{"formula": "a free-standing (0001) film of 6 cation layers cut from wurtzite (P63mc) ZnO", "case": "2×2 cell, with 3 × (NH2⁻ added on the positive face and H⁺ added on the negative face) per 36 Å² cell", "xc": "r2SCAN+rVV10", "remark": "not checked against measurements; the relaxation didn't fully converge", "mean M–(μ_3-O) bond distance on the face with negative bound charge [Å]": 1.91, "mean atoms-in-molecules (AIM) charge per O atom bonded to 3 cations at the negative (P−) polar face [e]": -1.26, "mean metal–OH distance for OH bonded to 3 metal atoms at the negative polar face [Å]": 2.05, "average QTAIM charge of OH with 3 cation neighbors at the surface with negative polarization charge [e]": -0.72}
{"formula": "reaction Ti(CH3CH(CH3)O)3(CH3C(CH3)O)* → Ti(CH3CH(CH3)O)3* + CH3C(CH3)O* on Si/Ti-terminated Ti5Si3(0001)", "xc": "rev-vdW-DF2", "remark": "this method puts whole depositions too far uphill; the program warned about an electronic state", "reaction energy relative to isolated adsorbed species, without coadsorbate interactions [eV]": -1.63}
{"formula": "amorphous Ga-Zn oxide (Ga:Zn = 1:2)", "case": "O atom (bonded to 2 Ga and 2 Zn; 3.52 Å from the defect) at an O vacancy (charge +2; the missing O was bonded to 1 Ga and 2 Zn; nearest metals Zn at 2.3 Å, Zn at 2.6 Å, Ga at 2.9 Å, Zn at 3.1 Å and Zn at 3.1 Å)", "xc": "r²SCAN", "remark": "such values missed their lab check; a learned potential made the glass", "C_Q(¹⁷O) [MHz]": 1.64, "quadrupolar asymmetry parameter η_Q": 0.66}
{"formula": "monoclinic HfO2", "sg": "P21/c", "case": "Al on Hf's site next to interstitial Li, charge 0, atom: O with 1 Li at 2.00 Å, 1 Al at 2.01 Å and 2 Hf at 2.13 to 2.20 Å, 2.0 Å from the defect", "xc": "r2SCAN ΔSCF", "remark": "such values missed their lab check", "O 1s core-level shift relative to the same site in the perfect crystal [eV]": -0.11, "O 1s core-level shift with respect to the site-averaged pristine bulk value [eV]": -0.35, "O 1s initial-state CLS vs. the equivalent site in defect-free bulk [eV]": -0.13, "screening contribution to the O 1s binding-energy shift with respect to the corresponding site in the pristine crystal [eV]": 0.02}
{"formula": "H-covered Si(001)-(2×1) with rebonded SB step edges, apart from the reacting sites", "case": "reaction In(CH3)3(g) → In(CH3)2* + CH3* (dissociative adsorption) at two neighbouring rebonded atoms at a step's foot (bare Si and bare Si), 4.73 nm² simulation cell", "xc": "transition-state theory on HSE06-D3(BJ)//r2SCAN+rVV10", "remark": "r2SCAN+rVV10 missed its lab check on barriers; a barrierless path may exist; a lower path may exist", "log10 of the number of barrier crossings per second per free site from the gas at 1 Torr, 600 °C": 4.0, "log10 of the number of barrier crossings per second per free site from the gas at 1 Torr, 800 °C": 3.7, "log10 of the number of barrier crossings per second per free site from the gas at 1 Torr, 1000 °C": 3.4, "log10 of the surface reaction rate constant in s⁻¹, starting from the adsorbed state, at 400 °C": 9.8, "log10 of the surface reaction rate constant in s⁻¹, starting from the adsorbed state, at 600 °C": 10.4, "log10 of the surface reaction rate constant in s⁻¹, starting from the adsorbed state, at 800 °C": 10.8}
{"formula": "a bilayer of BiTeBr (Te-Bi-Br from the bottom) on BiTeBr (Br-Bi-Te from the bottom) in AcB BcA stacking", "case": "sites lettered from the bottom, anions in capitals", "xc": "r2SCAN+rVV10", "remark": "not checked against measurements", "energy relative to AcB CaB stacking [meV per unit cell]": 101.68, "van der Waals gap (distance between facing atomic planes) [Å]": 4.117}
{"formula": "5-coordinated surface site of ScF₃ (100)", "case": "reaction Sc* + 3 F* + Hdmae(g) → Sc vacancy + ScF2(dmae)(g) + HF(g) (dmae = 2-dimethylaminoethoxide) at a top Sc atom (originally bonded to 5 F), in-plane supercell area: 1.62 nm2", "xc": "HSE06-D3(BJ)//r2SCAN+rVV10", "remark": "r2SCAN+rVV10 missed its lab check on which materials etch; includes a rearrangement of the surface; the vacancy's form may be peculiar to r2SCAN+rVV10", "net reaction energy per atom removed [eV]": 5.36}
{"formula": "hexagonal TaN", "sg": "No. 189", "case": "Ru hopping between interstitial positions", "xc": "RPBE on r2SCAN geometries", "remark": "not checked against measurements", "diffusion barrier along [001] [eV]": 2.34, "activation energy for migration in three dimensions [eV]": 2.73}
{"formula": "otherwise adsorbate-free InP(110) surface", "case": "reaction SiH3* → SiH2* + H* (decomposition of an adsorbed fragment; the group's H moves to a surface P atom that is three or more bonds from its site, and its Si atom bonds to a surface In atom that is two bonds from its site) at two bonded surface atoms (In-SiH3 and P-H), 1.47 nm² simulation cell", "xc": "HSE06-D3(BJ)//r2SCAN+rVV10", "remark": "r2SCAN+rVV10 missed its lab check on barriers", "activation energy [eV]": 1.50, "backward reaction barrier [eV]": 0.89}
{"formula": "cubic C", "sg": "No. 227", "case": "point defect Na_{C}, S = 1/2 center, net charge -2, symmetry ~C3v", "xc": "r2SCAN on HSE06 geometries", "total spin-up minus spin-down population of the C atoms [electrons]": 0.95, "total spin-up minus spin-down population of the Na atoms [electrons]": 0.05}
{"formula": "the reaction Ir(CH2CHCHCH2)(Cp)* → Ir(CH2CHCCH2)(Cp)* + H* on Ir(211) precovered with 7.7 O per nm²", "case": "1.82 nm² cell", "xc": "r2SCAN+rVV10//rev-vdW-DF2", "remark": "the same calculation in rev-vdW-DF2 missed its lab check on clean surfaces' barriers; the barrier may be too high, as the path starts above the reactants' lowest state; the clean surface was searched harder than the layer; it binds differently on the clean surface", "transition-state destabilization relative to the clean surface, both energies referenced to the gas (positive = less stable) [eV]": 3.18}
{"formula": "bare (110) surface of NiAl", "case": "ordered monolayer of the phosphonic acid C18H39O3P (R-PO(OH)2 → RPO3* + H2, R = octadecyl)", "xc": "rev-vdW-DF2", "remark": "not checked against measurements; a small difference, which magnifies errors; at one density or more, the molecules pull a cation off the surface, and may etch it", "ΔE_rxn per additional molecule for a coverage change from 3.46 to 4.33 nm⁻² (exothermic if negative) [eV]": -1.1}
{"formula": "1 ML H(fcc)/Ru(0001)", "case": "C atom (in a molecule with no bond to the surface; bonded to 3 H and N; one of 4 alike) of intact adsorbed SiMe2(NMe2)2, coverage 0.99 × 10¹⁴ cm⁻²", "xc": "r2SCAN ΔSCF on r2SCAN+rVV10 geometries", "remark": "not checked against measurements; at best metastable, as a reacted form is lower", "C 1s CLS (reference: C bonded to 3 H and N in gaseous BDMADMS, adsorbate-free surface WF added) [eV]": -0.78, "initial-state part of the C 1s shift (relative to C bonded to 3 H and N in gaseous SiMe2(NMe2)2, after adding the adsorbate-free surface's work function) [eV]": 0.88, "final-state (screening) part of the C 1s shift (relative to C bonded to 3 H and N in gaseous SiMe2(NMe2)2, after adding the adsorbate-free surface's work function) [eV]": -1.66}
{"formula": "α-quartz SiO₂", "case": "point defect Irᵢ, net charge +3 e", "xc": "r²SCAN", "remark": "such values missed their lab check", "initial-state O 1s core-level shift (CLS) in binding energy vs. pristine bulk, mean over 2 atoms 2.0 Å from the defect centre [eV]": 4.79, "initial-state O 1s core-level shift (CLS) in binding energy vs. pristine bulk, mean over 2 atoms 2.1 Å from the defect centre [eV]": 4.66, "initial-state O 1s core-level shift (CLS) in binding energy vs. pristine bulk, mean over 2 atoms 2.2 Å from the defect centre [eV]": 4.36, "initial-state O 1s core-level shift (CLS) in binding energy vs. pristine bulk, mean over 2 atoms 3.5 Å from the defect centre [eV]": 2.71, "initial-state O 1s core-level binding energy shift relative to the pristine crystal for an atom 3.7 Å from the defect center [eV]": 2.38}
{"formula": "0/−1 couple of [TiF₃(OH)(H₂O)₂] in water", "xc": "r2SCAN-D4/SMD//B3LYP-D4 with 12 explicit outer waters", "remark": "the method's mean absolute error on like measurements is 0.30 V", "standard electrode potential relative to the standard hydrogen electrode (SHE) [V]": -0.78}
{"formula": "Ga₂O₃ with an amorphous structure", "case": "O atom (neighbours Ga at 1.83 Å (which has 4 O), Ga at 1.86 Å (4 O), Ga at 1.96 Å (6 O); 3.93 Å from the defect) at an O vacancy with one H 2.4 Å away (charge -1; as H on metal; the missing O was bonded to 4 Ga; the metals nearest to the vacant site are Ga at 1.2 Å, Ga at 1.5 Å, Ga at 3.2 Å, Ga at 3.4 Å and Ga at 3.4 Å)", "xc": "r²SCAN", "remark": "such values missed their lab check; a learned potential made the glass; metals trap two of the electrons", "C_Q(¹⁷O) [MHz]": 3.80, "quadrupolar asymmetry parameter η_Q": 0.59}